clean Si(001)-2×1, band of the rock of GeH3 bonded to Ge (2 modes per cell) at the reacting site after the step GeH4(g) → GeH3* + H* (at neighbouring atoms of two dimers in one row (bare Ge and bare Ge)), 2.4 nm² cell | r2SCAN+rVV10 (remark: not checked against measurements; this method's intensities are noisy on Si and Ge, and weak ones by twofold or more; the product may have lower forms) | integrated IR absorption intensity per cell, polarised along the surface normal 0.1 km/mol